Calculated properties

compound	system	method	remark	Gibbs energy barrier at 80 °C (largest rise from the reactants or any minimum reached first) [kJ/mol]	log10 of the Eyring rate per bond in s⁻¹ (80 °C, 1 mol/L of etchant)	Gibbs energy barrier at 160 °C (largest rise from the reactants or any minimum reached first) [kJ/mol]	log10 of the Eyring rate per bond in s⁻¹ (160 °C, 1 mol/L of etchant)
the aqueous cleavage of the Si-P bond of SiH2(OH)-PH2 (a cluster model of phosphorus-doped silicon) by water (helped by H3PO4)	3 further explicit waters, etchant at 1 mol/L, associative path	ωB97M-V/SMD//B3LYP-D4	this method missed its lab check; the change with temperature is unreliable	90.3	-0.5	105.6	0.2